{"compound": "Si8C3Ge5", "space_group": "Cm", "method": "PBEsol", "shortest distance from C to its first shell of neighbours [Å]": 1.874, "longest distance from C to its first shell of neighbours [Å]": 2.063}
{"compound": "TaNb3C2N2", "space_group": "Cm", "method": "LDA", "shortest distance from C to its first shell of neighbours [Å]": 2.098, "longest distance from C to its first shell of neighbours [Å]": 2.158}
{"compound": "SiC", "space_group": "Cm", "method": "PBE", "shortest distance from C to its first shell of neighbours [Å]": 1.537, "longest distance from C to its first shell of neighbours [Å]": 1.655}
{"compound": "CdC6", "space_group": "P6/mmm", "method": "PBE", "remark": "doubtful: the k-mesh, or the interpolation on it, may be too coarse", "shortest distance from C to its first shell of neighbours [Å]": 1.422, "longest distance from C to its first shell of neighbours [Å]": 1.428}
{"compound": "Ti4CN3", "space_group": "C2/m", "method": "r2SCAN", "shortest distance from C to its first shell of neighbours [Å]": 2.112, "longest distance from C to its first shell of neighbours [Å]": 2.121}
{"compound": "Zr6Al2CO", "space_group": "C2/m", "method": "PBEsol", "shortest distance from C to its first shell of neighbours [Å]": 2.274, "longest distance from C to its first shell of neighbours [Å]": 2.278}
{"compound": "HfZrCN", "space_group": "Pm", "method": "PBEsol", "shortest distance from C to its first shell of neighbours [Å]": 2.268, "longest distance from C to its first shell of neighbours [Å]": 2.308}
{"compound": "Li2Be2CTe", "space_group": "P4mm", "system": "at 15 GPa", "method": "PBE", "remark": "doubtful", "shortest distance from C to its first shell of neighbours [Å]": 1.766, "longest distance from C to its first shell of neighbours [Å]": 1.766}
{"compound": "Hf3Zr3SiC2N3", "space_group": "Cm", "method": "PBEsol", "shortest distance from C to its first shell of neighbours [Å]": 2.293, "longest distance from C to its first shell of neighbours [Å]": 2.378}
{"compound": "GeSiCSn", "space_group": "Cm", "method": "r2SCAN", "shortest distance from C to its first shell of neighbours [Å]": 1.804, "longest distance from C to its first shell of neighbours [Å]": 1.861}
{"compound": "ordered Ge0.5Si1.5C3", "space_group": "Cm", "method": "r2SCAN", "shortest distance from C to its first shell of neighbours [Å]": 1.546, "longest distance from C to its first shell of neighbours [Å]": 1.674}
{"compound": "GeC", "space_group": "Pm", "method": "r2SCAN", "shortest distance from C to its first shell of neighbours [Å]": 1.497, "longest distance from C to its first shell of neighbours [Å]": 1.991}